Calculated properties

monoclinic zirconia [P2_1/c], N_O defect, threefold-coordinated O site, -1 charge state | PBEsol | shortest N–O interatomic distance: 2.60 angstrom | k_stretch(N–O) for the nearest O: 4.6 eV/Å² | interatomic distance r_N–O (2nd nearest O): 2.63 angstrom | k_stretch(N–O) for the 2nd closest O atom to N: 4.8 eV/Å²